LaNiP (space group P63/mmc), (10-14) surface by the study of adsorption in HSE06 (starting from r²SCAN's structures) → energy of adsorption of COOH from the Heyd–Scuseria–Ernzerhof (HSE06) functional -2.26 eV, HSE06 adsorption energy difference (COOH minus HCOO) 0.632 eV, energy of adsorption of HCOO from the Heyd–Scuseria–Ernzerhof (HSE06) functional -2.89 eV
Cu3Si2(01-15) slab (space group R-3m, #166) by the study of adsorption in HSE06 (starting from r²SCAN's structures) → energy of adsorption of COOH from the Heyd–Scuseria–Ernzerhof (HSE06) functional -0.61 eV, HSE06 adsorption energy difference (COOH minus HCOO) 0.961 eV, energy of adsorption of HCOO from the Heyd–Scuseria–Ernzerhof (HSE06) functional -1.58 eV